| compound | space group | system | method | remark | result |
|---|---|---|---|---|---|
| Zr3TiSeTe7 | P3m1 | P substituting for Te (site 6 of 7), 1 in 21 | DFT (LDA) | - | average DOS within approximately ±0.4 eV of the Fermi level 0.456 states/eV per atom |
| ZrTiSe3Te | P3m1, #156 | neutral antisite Te on the Ti sublattice (Te(Ti)), 54-atom supercell, referenced to the pure elements | DFT (r2SCAN) | doubtful: it includes the strain energy of another functional's geometry | E_f 3.90 eV |
| La4HfAs5 | I4, #79 | - | r2SCAN+SOC | doubtful: it includes the strain energy of another functional's geometry | E_f -1.65 eV per atom |
| Ag6Cu3Al2In | C2/m | - | hybrid DFT (HSE06) | doubtful: it includes the strain energy of another functional's geometry | ΔE_mix vs. P4/mmm Ag2CuAl and P4/mmm Ag2CuIn 7.371 meV/atom |